Computed values

K6SI2Cl2 (C2/m) / r²SCAN+rVV10 / K–S nearest-neighbor distance: 3.00 Å / K–Cl nearest-neighbor distance: 3.11 Å / K–I nearest-neighbor distance: 3.51 Å
Cs2RbAu3Bi2 (R-3m) / r²SCAN+rVV10 / Au–Bi nearest-neighbor distance: 2.75 Å / minimum Cs–Cs interatomic distance: 3.62 Å / Rb–Au nearest-neighbor distance: 4.22 Å
GeV2Br6 (C2/m) / r²SCAN+U+rVV10 / V–Br nearest-neighbor distance: 2.65 Å / Ge–Br nearest-neighbor distance: 2.78 Å
MgNi2O4 (Cm) / r²SCAN+U / Ni–O nearest-neighbor distance: 1.87 Å / Mg–O nearest-neighbor distance: 1.94 Å
Sc3TiNi8 (R3m) / r²SCAN / minimum Ni–Ni interatomic distance: 2.38 Å / Sc–Ni nearest-neighbor distance: 2.76 Å / Ti–Ni nearest-neighbor distance: 2.79 Å
monoclinic double perovskite Sr2HoTaO6 / r²SCAN / Ta–O nearest-neighbor distance: 1.99 Å / Ho–O nearest-neighbor distance: 2.23 Å / Sr–O nearest-neighbor distance: 2.51 Å
Y2Be2FeSi2O10 (P21/c) / r²SCAN+U / Be–O nearest-neighbor distance: 1.59 Å / Si–O nearest-neighbor distance: 1.61 Å / Fe–O nearest-neighbor distance: 2.02 Å / Y–O nearest-neighbor distance: 2.31 Å
SrRh2Al3 (Cmcm) / r²SCAN / Rh–Al nearest-neighbor distance: 2.47 Å / Sr–Al nearest-neighbor distance: 3.19 Å
Mg3Au4Ga (P4/mmm) / r²SCAN / Au–Ga nearest-neighbor distance: 2.80 Å / Mg–Au nearest-neighbor distance: 2.80 Å
Sc12Ni5In (Immm) / r²SCAN / minimum Ni–Ni interatomic distance: 2.33 Å / Sc–Ni nearest-neighbor distance: 2.48 Å / Sc–In nearest-neighbor distance: 3.09 Å
Hf6PtAu (Pm-3) / r²SCAN / minimum Hf–Hf interatomic distance: 2.68 Å / Hf–Pt nearest-neighbor distance: 3.02 Å / Hf–Au nearest-neighbor distance: 3.03 Å
K3La3CeS8 (R-3m) / r²SCAN+rVV10 / Ce–S nearest-neighbor distance: 2.74 Å / La–S nearest-neighbor distance: 2.89 Å / K–S nearest-neighbor distance: 3.22 Å
RbPd(SO4)2 (P-1) / r²SCAN / S–O nearest-neighbor distance: 1.44 Å / Pd–O nearest-neighbor distance: 1.97 Å / Rb–O nearest-neighbor distance: 2.98 Å
C17H8Br2F4O2 (P-1) / r²SCAN+rVV10 / C–H nearest-neighbor distance: 1.08 Å / C–O nearest-neighbor distance: 1.23 Å / C–F nearest-neighbor distance: 1.33 Å / minimum C–C interatomic distance: 1.35 Å / C–Br nearest-neighbor distance: 1.87 Å
C14H12CuN2O8S2 (P-1) / r²SCAN+rVV10 / Cu–O nearest-neighbor distance: 1.94 Å
Na2PaMoO6 (C2/m) / r²SCAN / Mo–O nearest-neighbor distance: 1.89 Å / Pa–O nearest-neighbor distance: 2.13 Å / Na–O nearest-neighbor distance: 2.39 Å
C28H12F4I2N2 (P-1) / r²SCAN+rVV10 / C–H nearest-neighbor distance: 1.08 Å / minimum C–C interatomic distance: 1.22 Å / C–N nearest-neighbor distance: 1.32 Å / C–F nearest-neighbor distance: 1.34 Å / C–I nearest-neighbor distance: 2.10 Å
Ti4WIr (P-3m1) / r²SCAN / Ti–Ir nearest-neighbor distance: 2.66 Å / Ti–W nearest-neighbor distance: 2.66 Å
NbMo2Se4S2 (R3m) / r²SCAN+rVV10 / Nb–S nearest-neighbor distance: 2.48 Å / Mo–Se nearest-neighbor distance: 2.53 Å
Tl2SrPu3O12 (P-1) / r²SCAN+U / Pu–O nearest-neighbor distance: 1.80 Å / Tl–O nearest-neighbor distance: 2.67 Å / Sr–O nearest-neighbor distance: 2.76 Å
TiTa5W2 (I4/mmm) / r²SCAN / Ta–W nearest-neighbor distance: 2.78 Å / minimum Ta–Ta interatomic distance: 2.87 Å / Ti–Ta nearest-neighbor distance: 2.87 Å
Nb2O(PO4)2 (Cmce) / r²SCAN / P–O nearest-neighbor distance: 1.49 Å / Nb–O nearest-neighbor distance: 1.88 Å
Fr2SrF4 (I4/mmm) / r²SCAN / Sr–F nearest-neighbor distance: 2.38 Å / Fr–F nearest-neighbor distance: 2.96 Å
gamma0-Li2ZnSiO4 / r²SCAN / Si–O nearest-neighbor distance: 1.63 Å / Li–O nearest-neighbor distance: 1.93 Å / Zn–O nearest-neighbor distance: 1.94 Å